## AgInCr2O8·2H2O in P-1
r²SCAN results
average volume per atom: 11.2 Å^3/atom